First-principles data

Cmcm Y3Ge4(001) on P63mc GaN(10-10)
functional: r2SCAN+rVV10
shortest distance across: 2.26 Å
interface dipole: -1.14 eV